First-principles data

Within SevenNet-0 (machine-learned potential), NiPt (#221) (at 1.5 GPa) is found to have a cell volume per atom of 13.2 Å^3/atom.
Sc2BiRuO6 (#146) was studied in MACE-MPA-0 (machine-learned potential), where its C44 equals 55.78 GPa, its polycrystalline Poisson's ratio ν (Hill average) equals 0.355, its longitudinal sound velocity v_l (polycrystalline) equals 5.642 km s⁻¹, its v_t (polycrystal) equals 2.672 km s⁻¹ and its θ_D from the mean sound velocity equals 383.5 K.
Within DFT-r2SCAN, Zn6MoWN8 (#6) (+1.5% biaxial strain in the (010) plane, other dimensions held) is found to have an orientationally averaged effective hole mass (harmonic average) of 1.396 m_0, an energy relative to the unstrained structure of 5.999 meV per atom and an average in-plane normal stress (+ tensile, − compressive) of 5.218 GPa.
W2GeSi3 (#6) (-1.5% uniaxial strain along [001]) was studied in DFT-r2SCAN, where its cell volume per atom equals 13.7 Å^3/atom.
Sc3TiAl2O9 (#123) was studied in vdW-DF-C09, where its calculated band gap equals 0.00 eV.
KLiTa2O6 (#146) was studied in DFT-PBE (remark: doubtful: it includes the strain energy of another functional's geometry), where its E_f equals -2.73 eV per atom.
Within DFT-PBE, PbTi2NbO6 (#155) is found to have a cell volume per atom of 12.0 Å^3/atom.
Within DFT-PBE, W3Hf5Si6Ge2 (#25) is found to have a DOS near E_F (about ±0.4 eV) of 0.432 states/eV per atom.
Within DFT-PBEsol, TiV2NbO8 (#65) (-1.5% biaxial strain in the (001) plane) is found to have a first-shell V bond distance (max.) of 1.974 Å and an out-of-plane strain normal to (001) of 1.136 %.
Within DFT-PBEsol, Y6ScAlN8 (#10) (+1.5% uniaxial strain along [100], other dimensions held) is found to have an avg. NN distance r_NN of 2.343 Å, a minimum first-shell distance around Sc of 2.281 Å and a first-shell Sc bond distance (max.) of 2.353 Å.
Within DFT-PBE, GeSi2O6 (#21) is found to have an effective mass of electrons of 0.54 m_0.
Within DFT-r2SCAN, nickeline (nickel arsenide) (at 2.5 GPa) is found to have a DOS near E_F (about ±0.2 eV) of 0.515 states/eV per atom and a mean Fermi velocity ⟨v_F⟩ of 5.766 10⁵ m/s.